Calculated properties

With PBEsol, we obtain for a neutral vacancy on the O sublattice (V_O) in rhombohedral BiAlO3 [R3c] (40-atom supercell, elemental reference states) an energy of formation of 5.0 eV.
With PBEsol, we obtain for a neutral vacancy on the Mg sublattice (V_Mg) (site 1 of 2) in Mg2ZnO3 [P-1] (24-atom supercell) (remark: doubtful: the moment doesn't fit the electron count, so bands are partly filled on this k-mesh) a total magnetization of the cell of 1.71 Bohr magnetons and a max. atomic spin moment ms of 0.235 Bohr magnetons.